We ran HSE06 hybrid DFT on a (110)-oriented surface of Sc6N5 (scandium nitride) (#12) (slab thickness = 4.5 Å) and found that its density of states within about 0.2 eV of the Fermi level is 0.463 states/eV per atom.

We ran DFT (PBEsol) on tantalum substituting for hafnium (next to 6 Fe, 6 Hf and 2 Rh) in intermetallic Hf6Fe5Rh (#12) (1/12 substitution) and found that its substitution energy is 0.56 eV.

We ran DFT (PBEsol) on CsCl-type H4NF and found that its calculated band gap is 6.83 eV.

We ran HISS on the (100) surface of Cs2CaI4 (I4/mmm) (15.1 Å film) and found that its calculated band gap is 4.87 eV.

We ran DFT (PBEsol) on intermetallic Ni5Co2Cu4 (#8) and found that its volume is 10.7 Å³/atom.

When the (11-20) surface of CsYCdBr6 (P312) (10.7 Å film) is calculated with optB88-vdW (remark: doubtful: it includes the strain energy of another functional's geometry), the surface energy is 0.28 J/m2.

When HfSb (hafnium antimonide) (#198) is calculated with r2SCAN meta-GGA, the Poisson's ratio (Hill average) is 0.277, the longitudinal speed of sound in a polycrystal is 4.204 km/s, the transverse speed of sound in a polycrystal is 2.334 km/s and the elastic Debye temperature is 275.9 K.

We ran PET-OMat-S (machine-learned potential) on neutral aluminum on the zinc site in intermetallic NbZn2Al (#123) (32-atom cell, chemical potentials of the pure elements) and found that its formation energy is -0.20 eV.

We ran DFT (PBEsol) on a (111)-oriented surface of intermetallic VCo3 (#221) (slab thickness = 4.0 Å) (remark: doubtful) and found that its mean distance to the nearest neighbour is 2.331 Å, its distance between the film's outermost nuclei is 1.939 Å and its shortest distance between two atoms is 2.331 Å.

When the (110) surface of Mg4In3Ga (P4/mmm) (6.8 Å film) is calculated with DFT-LDA, the work function is 4.15 eV.

We ran GW (G0W0@r²SCAN) on Ti substituting for Zn in ZnTe (F-43m) (1 in 16) and found that its calculated gap between filled and empty levels is 0.921 eV.

When a sheet of VPt2SSe5 (Cm) (1 layer) is calculated with HSE06+D3(BJ), the calculated band gap is 1.08 eV.

When neutral niobium on the zirconium site (next to 3 C and 3 N) in C1 N4 Nb1 Zr4 (#166) (30 atoms/cell) is calculated with r2SCAN meta-GGA, the density of states within about 0.4 eV of the Fermi level is 0.322 states/eV per atom.

When vanadium(III) oxyfluoride (VOF) (#92) is calculated with r²SCAN+rVV10, the calculated widest gap near the Fermi level is 0.407 eV and the calculated gap between filled and empty levels is 0.407 eV.

When a (11-20)-oriented surface of Ga3 In1 P3 Sb1 (#156) (slab thickness = 4.0 Å) is calculated with HSE06 hybrid DFT, the calculated band gap is 2.39 eV.

When Pb7 S3 Se4 (#12) is calculated with HSE06 hybrid DFT, the lattice constant a is 18.75 Å, the lattice constant b is 4.304 Å, the lattice constant c is 10.54 Å, the density is 7.845 g/cm³, the mean distance to the nearest neighbour is 3.016 Å and the β of the conventional cell is 112.0 °.

We ran r²SCAN+SOC on a (010)-oriented surface of Y2ScZr3N6 (yttrium scandium zirconium nitride) (#12) (slab thickness = 14.7 Å) and found that its work function is 2.79 eV.

When a (001)-oriented surface of C1 Sc4 Sn2 (#139) (slab thickness = 7.4 Å) is calculated with DFT (PBEsol), the surface energy is 0.70 J/m2.

We ran r²SCAN+rVV10 on W2Te3Se3 (P-1) and found that its mean distance from Se to its 2 nearest neighbours is 2.626 Å.

When intermetallic Ag15In4Sn (#123) is calculated with r2SCAN meta-GGA, the lattice constant a is 4.237 Å and the lattice constant c is 20.55 Å.

We ran HISS on C2 Hf1 N2 Ti3 (#166) and found that its density of states within about 0.4 eV of the Fermi level is 0.243 states/eV per atom.

When a 2D slab of S3 Se1 Ta1 W1 (#8) (2-layer) is calculated with r²SCAN+D3(BJ), the mean distance to the nearest neighbour is 2.443 Å, the height between the outermost atoms is 9.455 Å and the mean spacing of the layers is 6.202 Å.

We ran r2SCAN meta-GGA on Bi1 Sb3 Y4 (#139) and found that its formation energy is -1.34 eV/atom.

When intermetallic AgCu6In (#187) is calculated with r2SCAN meta-GGA, the lattice constant a is 5.364 Å and the lattice constant c is 4.297 Å.